With DFT (PBEsol), we obtain for In$_5$PSb$_4$ (space group R3m) a cell volume per atom of 32.7 Å³ per atom. With DFT (r2SCAN), we obtain for NaAlI$_4$ (space group I$\bar{4}$) (in the unit cell of CuAlI$_4$) a low-frequency dielectric constant of 4.7. With DFT (PBEsol), we obtain for NbCo$_5$ (space group P$\bar{6}$2m) (in the unit cell of MnCo$_5$) a ⟨d$_{NN}$⟩ of 2.382 Å and an average distance from the Nb site to its 12 nearest neighbors of 2.472 Å. With DFT (r2SCAN), we obtain for BaTiN2 (space group I-42d) an electron effective mass m* of 1.55 m₀. With DFT (LDA), we obtain for Zr$_2$S (space group P$\bar{3}$m1) a calculated VBM–CBM gap of 0.00 eV. With PET-MAD-S 1.6 (machine-learned potential), we obtain for MgHg2Se3 (space group P63mc) a C$_{44}$ of 13.81 GPa, a Poisson's ratio from the Hill-averaged bulk and shear moduli of 0.351, a speed of sound (longitudinal, polycrystalline) of 3.246 km/s, a v$_t$ (polycrystal) of 1.553 km/s and a Debye temperature from elastic wave velocities of 169.9 K. Calculations on CdGa$_2$Te$_4$ (space group P$\bar{4}$2m) with DFT (PBEsol) yield a calculated minimum direct band gap of 0.665 eV. Calculations on LiZnSbO$_4$ (space group I$\bar{4}$) with MS-PBEl (remark: doubtful) yield a harmonic mean of the directional hole effective masses of 4.959 m₀. Calculations on ZnTe (space group F-43m) (+3% shear strain between [001] and [110]) with DD-r2SCANH yield a calculated minimum direct band gap of 2.386 eV. As measured, unstrained ZnTe (cubic, F-43m) has a band gap of 2.25 eV (300 K). With DFT (r2SCAN), we obtain for MgCdHg2S4 (space group P3m1) a cell volume per atom of 25.0 Å³ per atom. With DFT (PBEsol), we obtain for Ta3GaB3 (space group Imm2) a cell volume per atom of 12.0 Å³ per atom. With hybrid DFT (HSE06), we obtain for TaCuGe (space group P6$_3$/mmc) a lowest Γ-point phonon frequency excluding acoustic modes (imaginary reported as negative) of 76.77 cm-1. Calculations on ScMnFe$_3$Co (space group R3m) with DFT (LDA) yield an electronic density of states near the Fermi level (within about 0.4 eV) of 1.089 states/eV per atom, a spin polarisation of the electronic states near the Fermi level of -1.27 % and a max. atomic spin moment m$_s$ of 3.324 μB. Calculations on NaYAs$_2$O$_7$ (space group C2) (+1% strain applied along the [100] axis) with r2SCAN+D3(BJ)-ATM yield a mean clamped-ion dielectric constant of 2.892 and a mean long-wavelength refractive index of 1.701. With WC, we obtain for Mg$_6$Ga$_2$N (space group Fm$\bar{3}$m) an electronic density of states near the Fermi level (within about 0.2 eV) of 0.435 states/eV per atom. Calculations on ZrZn$_5$ (space group P2/m) with hybrid DFT (HSE06) yield a cell volume per atom of 16.2 Å³ per atom.